Simulation summary

| Crystal | Symmetry | Case | Functional | Remark | Result |
|---|---|---|---|---|---|
| α-cristobalite SiO2(101) surface with 4.9 single silanol groups per nm² | - | band of the rock of CH3 bonded to C (mixed with the C-C stretch of CH3 bonded to C; 2 modes per cell) at the reacting site before the step O-Ru(EtCp)* + N2H4 → O-Ru(NHNH2)* + EtCpH (earlier: Ru(EtCp)(dmpd) binds at O-H and loses dmpd as Hdmpd; dmpd = 2,4-dimethylpentadienyl), supercell cross-section 1.6 nm² | GGA-PBEsol | such values missed their lab check in r2SCAN+rVV10; another conformer than in r2SCAN+rVV10 | harmonic wavenumber (intensity-weighted mean) 1048 cm-1 |
| peracetic acid oxidation of the Ge–Ge bond of the Ge model cluster GeH(GeH3)2–GeH3 in water | - | oxidation by a one-step mechanism, 1 mol dm⁻³ etchant, 3 explicit water molecules added | ωB97M-V/C-PCM//B3LYP-D4 | this method missed its lab check; B3LYP-D4 and ωB97M-V disagree, so the saddle may be misplaced; probably too high, as this functional overestimates saddles with a long O-O bond; ωB97M-V's barriers for Ge and SiGe are far above those from measured etch rates | log10 of the Eyring rate per bond in s⁻¹ (25 °C, 1 mol/L of etchant) -15.7 |
| tetragonal ditungsten nitride (W2N) | I41/amd | interstitial indium diffusion | r²SCAN | - | Bader charge of In (in the lowest state) -0.19 e; magnetic moment of In (in the lowest state) 0 μB; relaxation volume (in the lowest state) 30.8 Å³; shortest In-W distance (in the lowest state) 2.46 Å; shortest In-N distance (in the lowest state) 2.79 Å |
| Σ7(321)[-111] symmetric tilt GB of CsCl-type NiAl with Co replacing Ni | - | GB solute coverage = 1.09 atoms nm⁻² | GGA-PBEsol | not checked against measurements | segregation energy from the same sort of site in bulk NiAl (negative if bound) (most stable site) -0.08 eV |
| amorphous ZrO2 on amorphous Al2O3 | - | Al atom (bonded to 4 O at 1.75 to 1.77 Å; 2.2 Å from the defect's centre; 3.2 Å into the amorphous Al2O3 from the interface) at an O vacancy (charge +2; 1.1 Å into the amorphous Al2O3 from the interface) in a stack | r2SCAN ΔSCF on HSE06 geometries | atoms' shifts narrowly missed their lab check; one small model of the interface; the frozen core made Al's shifts 12% off in test molecules | core-level Al 2p binding-energy shift (relative to the same atom without the defect) 0.87 eV |
| orthorhombic zirconium disilicide (ZrSi2) | Cmcm | Cl on Si's site near Si on Zr's site | r2SCAN + defect scattering theory | not checked against measurements; less reliable, as a host atom has left its site; another form has nearly the same energy | residual resistivity in the dilute limit (averaged over directions) 111 μΩ cm per at.%; residual resistivity in the dilute limit (along a) 77.6 μΩ cm per at.%; residual resistivity in the dilute limit (along b) 198 μΩ cm per at.%; residual resistivity in the dilute limit (along c) 57.7 μΩ cm per at.% |
| single layer of NbOI2-type NbOI2 | - | relaxed from an initially polar configuration at a biaxial strain of +1% | r²SCAN | not checked against measurements | valence band maximum relative to the vacuum above -5.512 eV; conduction band minimum relative to the vacuum above -4.277 eV |
| OH⁻-mediated Si–O bond scission in the SiO2 model cluster Si(OSiH3)(OH)2-OSiH3 in water | - | cluster-continuum, 1 added explicit waters, etchant at 1 M, addition–elimination via an adduct | r2SCAN-D4/SMD//B3LYP-D4 | this method missed its lab check; with so few waters the separated reactants lie too high, so the etchant seems too reactive | Gibbs energy of the reactant complex relative to the separated reactants (25 °C) -37.6 kJ/mol; Gibbs energy of the first transition state relative to the separated reactants (Si-O forms and H transfer, 25 °C) 15.2 kJ/mol; Gibbs energy of the intermediate relative to the separated reactants (adduct, 25 °C) -29.5 kJ/mol; Gibbs energy of the second transition state relative to the separated reactants (Si-O breaks, 25 °C) -6.9 kJ/mol; Gibbs energy of the product complex relative to the separated reactants (25 °C) -42.4 kJ/mol |